DFT results

monoclinic zirconia (P21/c, monoclinic), (Al(Zr) + Ta(Zr)) complex, charge -1, spin 1/2, about C1 symmetry, nucleus: Zr with 7 O at 2.06 to 2.34 Å, 3.24 Å from the atom with the most spin
functional: r²SCAN on HSE06 geometries
remark: not checked against measurements
quadrupole coupling eQVzz/h of ⁹¹Zr: 22.8 MHz